adatom of Mo on free-standing monolayer MoS2 (2H) under 2% biaxial compression by rev-vdW-DF2 (remark: the same atoms are lower as another defect; not checked against measurements) => E_form (neutral, bcc Mo reference) 5.42 eV, ΔEf, neutral charge state, Mo-rich conditions 5.42 eV, ΔEf, neutral charge state, S-rich conditions 8.06 eV
(NO)_Se in free-standing monolayer 2H-WSe2 by r2SCAN+rVV10 (remark: not checked against measurements) => formation energy when neutral (from N2 gas, O2 gas and solid Se) 0.87 eV
S on W's site in free-standing monolayer 2H-WS2 by r2SCAN+rVV10 (remark: not checked against measurements) => formation energy when neutral (from α-S and bcc W) 6.32 eV, ΔEf, neutral charge state, W-rich conditions 7.59 eV, ΔEf, neutral charge state, S-rich conditions 3.77 eV